Simulation summary

## Ba2SbI (space group R-3m, rhombohedral)
AFQMC on the volume (with the RPA's size correction) results
equilibrium volume V0 from auxiliary-field QMC: 44.90 Å^3/atom
volume correction ΔV/V from AFQMC: -0.6 %
B0 (AFQMC): 25 GPa